At the r2SCAN level, Al<sub>3</sub>CoTi<sub>2</sub> [P6<sub>3</sub>/mmc] shows a modulus of rigidity (G) of 100 GPa and an elastic modulus of 241 GPa.

According to r2SCAN, beta-GaS [P63/mmc] has a modulus of rigidity (G) of 16 GPa and an elastic modulus of 39 GPa.

At the r²SCAN+rVV10 level, Al<sub>4</sub>In<sub>4</sub>SbAs<sub>7</sub> [P222<sub>1</sub>] shows a modulus of rigidity (G) of 35 GPa and an elastic modulus of 88 GPa.

According to r2SCAN, BeNi<sub>2</sub>Co<sub>3</sub>Ge<sub>3</sub> [P3m1] has a modulus of rigidity (G) of 37 GPa and an elastic modulus of 104 GPa.

At the r2SCAN level, Cu6InO8 [Fm-3m] shows a modulus of rigidity (G) of 41 GPa and an elastic modulus of 114 GPa.

According to PBEsol, Os<sub>2</sub>Re<sub>6</sub>HfScHo<sub>2</sub> [P3m1] has a modulus of rigidity (G) of 71 GPa and an elastic modulus of 193 GPa.

According to r2SCAN, WLu<sub>6</sub>O<sub>12</sub> [R-3] has a modulus of rigidity (G) of 75 GPa and an elastic modulus of 196 GPa.

At the r2SCAN level, CmB<sub>6</sub> [Pm-3m] shows a modulus of rigidity (G) of 110 GPa and an elastic modulus of 275 GPa.

According to PBEsol, TaSc<sub>4</sub>Ge<sub>3</sub> [I4/mcm] has a modulus of rigidity (G) of 59 GPa and an elastic modulus of 150 GPa.

According to LDA, hexagonal InGaO3 [P63/mmc] has a modulus of rigidity (G) of 81 GPa and an elastic modulus of 215 GPa.

According to r2SCAN, V<sub>5</sub>O<sub>9</sub> [C2/c] has a modulus of rigidity (G) of 59 GPa and an elastic modulus of 153 GPa.

According to r²SCAN+U, Cr<sub>2</sub>HgO<sub>7</sub> [P2<sub>1</sub>] has a modulus of rigidity (G) of 8 GPa and an elastic modulus of 18 GPa.

At the r²SCAN+rVV10 level, HgTe<sub>4</sub> [P3<sub>1</sub>21] shows a modulus of rigidity (G) of 16 GPa and an elastic modulus of 38 GPa.

At the r2SCAN level, Nb<sub>6</sub>Sc<sub>3</sub>C<sub>8</sub> [P-31m] shows a modulus of rigidity (G) of 158 GPa and an elastic modulus of 383 GPa.

According to r2SCAN, AgPH<sub>2</sub> [P3<sub>1</sub>21] has a modulus of rigidity (G) of 2 GPa and an elastic modulus of 6 GPa.

According to r2SCAN, Hf<sub>5</sub>Y<sub>4</sub>N<sub>10</sub> [C2/m] has a modulus of rigidity (G) of 136 GPa and an elastic modulus of 333 GPa.

According to r²SCAN+rVV10, Cd<sub>2</sub>Ca<sub>2</sub>As<sub>2</sub>Se [R-3m] has a modulus of rigidity (G) of 35 GPa and an elastic modulus of 86 GPa.

At the PBEsol level, BiCdAgNd<sub>5</sub> [Fmmm] shows a modulus of rigidity (G) of 21 GPa and an elastic modulus of 55 GPa.

According to r2SCAN, GaBe<sub>2</sub>Si<sub>2</sub>N<sub>5</sub> [P2<sub>1</sub>] has a modulus of rigidity (G) of 163 GPa and an elastic modulus of 393 GPa.

According to r²SCAN+rVV10, Bi<sub>2</sub>Cs<sub>4</sub>O<sub>5</sub> [P-1] has a modulus of rigidity (G) of 9 GPa and an elastic modulus of 24 GPa.

At the r2SCAN level, Si<sub>3</sub>CO<sub>4</sub> [Cmcm] shows a modulus of rigidity (G) of 68 GPa and an elastic modulus of 160 GPa.

At the LDA level, Hf<sub>7</sub>CaC<sub>4</sub>N<sub>4</sub> [R3m] shows a modulus of rigidity (G) of 195 GPa and an elastic modulus of 465 GPa.

At the r2SCAN level, In<sub>2</sub>Fe<sub>5</sub>Ti<sub>6</sub> [I4/mmm] shows a modulus of rigidity (G) of 46 GPa and an elastic modulus of 120 GPa.

At the r²SCAN+rVV10 level, AlRh<sub>2</sub>Ni<sub>2</sub>NaKSi<sub>3</sub> [P4mm] shows a modulus of rigidity (G) of 32 GPa and an elastic modulus of 80 GPa.